Calculated properties

YNiP in P63/mmc
functional: PBEsol+DMFT
largest lasting moment of a d shell in the paramagnet: 0.039 μB
largest instantaneous moment of a d shell: 0.981 μB

ScCoBN in P4/nmm, Sc-site Bi (Bi_Sc), sublattice concentration 1/8
functional: PBEsol+DMFT
largest lasting moment of a d shell in the paramagnet: 0.132 μB
largest instantaneous moment of a d shell: 1.409 μB

rubidium manganese bromide in P6₃/mmc
functional: PBEsol+DMFT
remark: not the ground state
largest lasting moment of a d shell in the paramagnet: 4.858 μB
largest instantaneous moment of a d shell: 4.872 μB

RuRh₃Al₄ in Pmmm, neutral missing Ru atom (V_Ru), 32-atom simulation cell
functional: PBEsol+DMFT
largest lasting moment of a d shell in the paramagnet: 0.062 μB
largest instantaneous moment of a d shell: 1.364 μB

Fe₃Pd₂ in P4/mmm, Pd-site Pt (Pt_Pd) (site 2 of 2), 25% Pt substitution
functional: PBEsol+DMFT
largest lasting moment of a d shell in the paramagnet: 2.807 μB
largest instantaneous moment of a d shell: 2.939 μB

Ni₃O₄ in Cmmm, neutral missing O atom (V_O) (5-fold site), 28-atom simulation cell
functional: PBEsol+DMFT
largest lasting moment of a d shell in the paramagnet: 1.840 μB
largest instantaneous moment of a d shell: 1.888 μB

Fe₂NiB in Pnma
functional: PBEsol+DMFT
largest lasting moment of a d shell in the paramagnet: 1.011 μB
largest instantaneous moment of a d shell: 2.005 μB
mass enhancement of the quasiparticles: 2.228

HfNb₂AlC₂ in P6₃/mmc, Nb-site Cr (Cr_Nb), 8.33% Cr substitution
functional: PBEsol+DMFT
largest lasting moment of a d shell in the paramagnet: 1.831 μB
largest instantaneous moment of a d shell: 2.579 μB

(100) FeRh₂Ge surface in I4/mmm, 7.9 Å thick film
functional: PBEsol+DMFT
largest lasting moment of a d shell in the paramagnet: 2.897 μB
largest instantaneous moment of a d shell: 3.012 μB

AgRh₃NiPt₄ in Fmm2
functional: PBEsol+DMFT
largest lasting moment of a d shell in the paramagnet: 0.418 μB
largest instantaneous moment of a d shell: 1.303 μB
mass enhancement of the quasiparticles: 1.341

dicalcium cuprate in Immm, Cu-site Se (Se_Cu), sublattice concentration 1/5
functional: PBEsol+DMFT
remark: doubtful: the run may have ended in a false, metastable or unconverged electronic or spin state
largest lasting moment of a d shell in the paramagnet: 0.591 μB

(010) O′3-type Na₃SbCo₂O₆ surface, 13.6 Å thick film
functional: PBEsol+DMFT
largest lasting moment of a d shell in the paramagnet: 2.883 μB
largest instantaneous moment of a d shell: 2.904 μB

Co₅NiCu₄ in P3m1, Co-site Ir (Ir_Co) (site 1 of 5), 20% Ir substitution
functional: PBEsol+DMFT
largest lasting moment of a d shell in the paramagnet: 1.153 μB
largest instantaneous moment of a d shell: 1.721 μB

SrFe2PAs in I4mm
functional: PBEsol+DMFT
largest lasting moment of a d shell in the paramagnet: 0.291 μB
largest instantaneous moment of a d shell: 1.742 μB

β-gallium(II) sulfide in P6₃/mmc, Ga-site Pd (Pd_Ga), sublattice concentration 1/16
functional: PBEsol+DMFT
largest lasting moment of a d shell in the paramagnet: 0.105 μB
largest instantaneous moment of a d shell: 0.752 μB

(101̄0) CsVI₃ surface in P6₃/mmc, 13.8 Å thick film
functional: PBEsol+DMFT
remark: not the ground state
largest lasting moment of a d shell in the paramagnet: 3.003 μB
largest instantaneous moment of a d shell: 3.089 μB

Hf₂MoTi₂S₅Se₅ in Cm
functional: PBEsol+DMFT
largest lasting moment of a d shell in the paramagnet: 1.266 μB
largest instantaneous moment of a d shell: 2.116 μB

Mn2FeAl3 in P4/mmm, (110) surface, 8.0 Å film
functional: PBEsol+DMFT
largest lasting moment of a d shell in the paramagnet: 2.840 μB
largest instantaneous moment of a d shell: 3.140 μB

cubic antiperovskite Fe₃ZnC
functional: PBEsol+DMFT
largest lasting moment of a d shell in the paramagnet: 1.225 μB
largest instantaneous moment of a d shell: 2.053 μB

Sc₂VIr₅B₂ in P4/mbm
functional: PBEsol+DMFT
largest lasting moment of a d shell in the paramagnet: 0.750 μB
largest instantaneous moment of a d shell: 1.919 μB

Fe₂IrCo₂NiGa₂ in P4̄m2
functional: PBEsol+DMFT
largest lasting moment of a d shell in the paramagnet: 2.480 μB
largest instantaneous moment of a d shell: 2.713 μB

(001) VFe₂Pt₂ surface in C2/m, 8.5 Å thick film
functional: PBEsol+DMFT
largest lasting moment of a d shell in the paramagnet: 2.374 μB
largest instantaneous moment of a d shell: 2.672 μB

γ2-Mn5Al8 in R3m, Zn substituting for Mn (next to 6 Al and 6 Mn), 1 in 10
functional: PBEsol+DMFT
largest lasting moment of a d shell in the paramagnet: 2.714 μB
largest instantaneous moment of a d shell: 3.121 μB

chromium phosphide, film, in (100) orientation,, t ≈ 9 Å, outermost Cr atoms replaced with Mn
functional: PBEsol+DMFT
largest lasting moment of a d shell in the paramagnet: 3.172 μB
largest instantaneous moment of a d shell: 3.375 μB